Calculated properties

Q: What does SOGGA give for As$_2$Ba$_4$Bi$_2$InTl$_3$ (space group No. 8) (remark: doubtful: it includes the strain energy of another functional's geometry)?
A: The formation energy is -0.6 eV/atom.

Q: What does HSE06+D3(BJ) give for F$_2$N$_2$Zn (space group No. 12)?
A: The formation energy is -1.4 eV/atom.